compound & symmetry & case & theory & remark & result & observed \\
\hline
Ge2SiN4 & I-42d & +2% (001) biaxial strain, out-of-plane dimension fixed & DFT (PBEsol) & doubtful & hole mass (harmonic mean over directions) 1.484 m_e & - \\
Ga2AlPAs2 & Pm & -2% biaxial strain in the (001) plane & DFT (PBEsol) & - & hole mass (harmonic mean over directions) 0.173 m_e; energy relative to the unstrained cell 9.551 meV/atom; mean in-plane stress, positive in tension -3.579 GPa & - \\
CsPbClBr2 & P4/mmm & under uniaxial strain of -4.5% in the [100] direction & DFT (LDA) & - & hole mass (harmonic mean over directions) 0.091 m_e; energy relative to the unstrained cell 18.55 meV/atom; uniaxial stress, positive in tension -3.791 GPa & - \\
ScPb2NbO6 & Pmm2 & -4.5% biaxial strain in the (010) plane & DFT (PBE) & - & hole mass (harmonic mean over directions) 0.486 m_e; energy relative to the unstrained cell 33.86 meV/atom; mean in-plane stress, positive in tension -9.268 GPa & - \\
CsRbSnBr3I3 & C2 & - & DFT (PBE) & - & hole mass (harmonic mean over directions) 1.035 m_e & - \\
magnesium tin oxide (MgSnO2) & Imma & - & DFT (PBE) & doubtful & hole mass (harmonic mean over directions) 1.242 m_e & - \\
LiTaTeO6 & Imma & - & DFT (PBEsol) & - & hole mass (harmonic mean over directions) 1.299 m_e; shear modulus (Hill average) 83.59 GPa; Young's modulus (Hill average) 201.7 GPa; Poisson's ratio (Hill average) 0.206; longitudinal speed of sound in a polycrystal 6.661 km/s & - \\
ordered In0.2Ga0.4Al0.4As & Cm & (001)-plane biaxial strain: -2% & r2SCAN+D3(BJ) & - & hole mass (harmonic mean over directions) 0.192 m_e & - \\
tin zinc sulfide (Sn2ZnS3) & P3m1 & - & DFT (PBE) & - & hole mass (harmonic mean over directions) 0.503 m_e & - \\
ordered In0.5Sc0.5N & Cm & - & DFT (PBE) & doubtful & hole mass (harmonic mean over directions) 0.649 m_e & - \\
CdPbSSe & P3m1 & - & DFT (PBE) & - & hole mass (harmonic mean over directions) 0.870 m_e & - \\
indium yttrium aluminum nitride (In3YAl2N6) & Cm & - & SCAN & - & hole mass (harmonic mean over directions) 1.305 m_e & - \\
TiO2(B) & C2/m & -3% uniaxial strain along [010], other dimensions held & DFT (r2SCAN) & doubtful & hole mass (harmonic mean over directions) 3.283 m_e & unstrained TiO2 (anatase, I41/amd): hole mass = 0.8 m_e \\
ordered W0.25Mo0.75S0.75Se1.25 & P3m1 & (0001)-plane biaxial strain: +2.4% & rev-vdW-DF2 & doubtful: the gap is so narrow that the bands may be inverted & hole mass (harmonic mean over directions) 0.763 m_e & - \\
sodium cadmium phosphide (NaCdP) & P63mc & - & DFT (PBE) & doubtful: the gap is so narrow that the bands may be inverted & hole mass (harmonic mean over directions) 0.113 m_e & - \\
ordered Cd0.25Zn0.75S0.5Te0.5 & P-4m2 & (001)-plane biaxial strain: +0.8% & DFT (LDA) & doubtful & hole mass (harmonic mean over directions) 0.232 m_e & - \\
scandium indium aluminum nitride (Sc3InAl2N6) & C2 & under uniaxial strain of -2% in the [001] direction & rev-vdW-DF2 & - & hole mass (harmonic mean over directions) 0.524 m_e & - \\
Pb2ZrSiO6 & Amm2 & - & r2SCAN+rVV10 & - & hole mass (harmonic mean over directions) 0.495 m_e & - \\
Ge3Br2I4 & P-3m1 & - & optB88-vdW & - & hole mass (harmonic mean over directions) 1.560 m_e; shear modulus (Hill average) 9.12 GPa; Young's modulus (Hill average) 23.47 GPa; elastic constant C11 39.49 GPa; elastic constant C12 13.22 GPa & - \\
lead tin iodide (PbSnI6) & R3 & -2.4% uniaxial deformation along [11-20], cell otherwise fixed & PBEsol+D3 & - & hole mass (harmonic mean over directions) 0.997 m_e & - \\
ordered Sn0.125Ge0.875S0.125Se0.875 & Pm & under uniaxial strain of +1.5% in the [001] direction & DFT (r2SCAN) & - & hole mass (harmonic mean over directions) 0.408 m_e & - \\
HfZrO4 & I41/a & +1.5% uniaxial strain along [001], other dimensions held & optB88-vdW & - & hole mass (harmonic mean over directions) 1.264 m_e & - \\
tetragonal lanthanum oxychloride & - & (100)-plane biaxial strain: +1.5% & DFT (PBE) & doubtful & hole mass (harmonic mean over directions) 1.079 m_e & - \\
ordered Sn0.125Si0.875C & R3m & under uniaxial strain of +1% in the [11-20] direction & DFT (PBE) & - & hole mass (harmonic mean over directions) 0.614 m_e; energy relative to the unstrained cell 1.386 meV/atom; uniaxial stress, positive in tension 3.936 GPa & - \\